Crystal & Symmetry & System & Theory & Remark & Quadrupolar coupling constant of ⁹¹Zr [MHz] & Site spin magnetisation (Voronoi-cell integration) [electrons] \\
\hline
monoclinic ZrO2 & P21/c & La on Zr's site, charge +1, spin 1, about C1 symmetry, nucleus: Zr with 7 O at 2.01 to 2.35 Å, 2.13 Å from the atom with the most spin & DD-PBE0 on HSE06 geometries & a lower, rearranged state exists & -43.4 & -0.014 \\
HfO4Zr & #7 & oxygen self-interstitial adjacent to the oxygen self-interstitial, polar orthorhombic phase, Hf and Zr in alternate (001) planes, charge +1, spin 1/2, about C1 symmetry, nucleus: Zr with 7 O at 2.04 to 2.25 Å, 2.18 Å from the atom with the most spin & PBEsol on HSE06 geometries & this charge is never the stable one & -29.6 & -0.001 \\